Simulation summary

PBEsol predicts that a neutral vacant sodium site in Na3AgIn2 in Fd-3m (24-atom supercell, referenced to the pure elements) has a formation energy of 0.7 eV. PBEsol predicts that CuScSe2(110) surface in I-42d (8.0 Å thick layer) has an electron affinity χ of 5.0 eV. HSE06 predicts that a sheet of MoS2 has an electron affinity χ of 4.2 eV. PBEsol predicts that Pd2Ni3(001) surface in Immm (13.3 Å thick layer) has a magnetic moment of 0.6 μB per atom. PBE gives Sn2Pb6Se5S3 in Pm (remark: doubtful: it includes the strain energy of another functional's geometry) a formation energy per atom of -0.5 eV/atom. r2SCAN predicts that a (110) film of ScAu2In (about 7 Å thick, with Ag for the outermost Au) (remark: doubtful) has a density of electronic states g(E) within roughly 0.2 eV on either side of the Fermi level of 0.626 states/eV per atom. HSE06@PBE gives wurtzite BN(11-20) surface (6.4 Å thick layer) an ionization energy of 7.4 eV. PBE predicts that GaAl2Sb3(11-20) surface in P3m1 (4.4 Å thick layer) has a calculated band gap of 1.3 eV. RPBE+D3 gives Na3LiC2O6 in Cm (remark: doubtful: it includes the strain energy of another functional's geometry) a mixing energy relative to Na2CO3 and Li2CO3 in the C2/m structure of 32.90 meV atom⁻¹. PBEsol predicts that In3GaP4 in Amm2 has a volume per atom of 24 Å³/atom. PET-OMat-S (machine-learned potential) predicts that SnGeSSe in R3m has a lowest ω_opt(Γ) (< 0 if imaginary) of 62.68 cm⁻¹. PBE+D3(BJ) gives a two-dimensional structure of BiSbSe3 in R3m (2-layer stack) a cleaving energy of 0.4 J m-2. PBE+D3(BJ) predicts that CsI3(001) surface in Pnma (15.1 Å thick layer) has an electron affinity χ of 4.1 eV. PBE predicts that LaNi2P2(100) surface in I4/mmm (6.0 Å thick layer) has an average nearest-neighbor distance ⟨d_NN⟩ of 2.376 Å, a film thickness t from the outermost nuclear positions of 4.257 Å and a separation of the closest pair of atoms of 2.179 Å. TPSS gives a neutral H interstitial in HfTiO4 in Pc (24-atom cell) a total magnetic moment per cell of 1 Bohr magnetons and a largest on-site spin moment of 0.466 Bohr magnetons. PBE predicts that Ti3Ta2NbC6 in C2/m has an a-axis length of 10.32 Å, a b-axis length of 3.124 Å, a unit-cell parameter c of 8.820 Å, a volumetric mass density of 8.644 g cm⁻³, an average nearest-neighbor distance ⟨d_NN⟩ of 2.192 Å and a lattice angle β of the conventional cell of 115.1 °. r²SCAN+rVV10 gives Heusler Ni2MnSn(110) surface (8.4 Å thick layer) a work function Φ of 4.5 eV. RPBE predicts that MnCoB4 in Pmm2 has a calculated band gap of 0.0 eV. PBE predicts that the (10-10) surface of Hf2ZrCN2 in P-3m1 (11.3 Å film) has a density of electronic states g(E) within roughly 0.2 eV on either side of the Fermi level of 0.279 states/eV per atom. r2SCAN predicts that LaCu2Ge2 in I4/mmm has a density of electronic states g(E) within roughly 0.4 eV on either side of the Fermi level of 0.265 states/eV per atom. PET-OMat-S (machine-learned potential) predicts that a vanadium-on-molybdenum substitution (site 2 of 3) in TaMoN2 in P3 (substitution level 1/9) has a substitutional energy of -1.5 eV. rVV10 predicts that ScVBr6 in P-31m has an a-axis length of 6.516 Å and a unit-cell parameter c of 6.383 Å. PBEsol gives wurtzite InAs(10-10) surface (14.9 Å thick layer) an electron affinity χ of 4.5 eV. Experiment gives InAs (phase not stated) an electron affinity of 4.9 eV (vacuum-cleaved surface). r²SCAN+D3(BJ) predicts that a two-dimensional structure of MoSTe in P6_3mc (3-layer stack) has a work function Φ of 3.3 eV. PBE gives Ru(0001) surface (10.6 Å thick layer) a work function Φ of 5.0 eV. Experimentally, it has a work function of 5.52 eV (single crystal, (0001) face, photoemission). PET-OMat-S (machine-learned potential) predicts that the (111) surface of LaB6 in Pm-3m (11.9 Å film) has a surface energy γ of 1.6 J m-2. PBE predicts that the (100) surface plane of stishovite (SiO2) (6.3 Å thick layer) has an electron affinity χ of 4.4 eV. Experimentally, SiO2 (amorphous) has an electron affinity of 0.9 eV (298 K). LDA predicts that ZnSiN2(11-20) surface in R3m (7.6 Å thick layer) (remark: doubtful: it includes the strain energy of another functional's geometry) has a surface energy γ of 1.7 J m-2. WC gives NiSi in Pmmn a density of electronic states g(E) within roughly 0.2 eV on either side of the Fermi level of 0.274 states/eV per atom and a Fermi-surface average of v_F of 5.872 10⁵ m/s. PBEsol predicts that In3Ga2P3As2 in Imm2 has an incompressibility of 67 GPa. PET-MAD-S 1.6+D3(BJ) (machine-learned potential) gives a two-dimensional structure of ordered SnS1.5Se0.5 in Cm (2-layer stack) a cleaving energy of 0.3 J m-2. PBE predicts that alpha-LiAlO2(11-20) surface (12.7 Å thick layer) has a surface energy γ of 2.0 J m-2.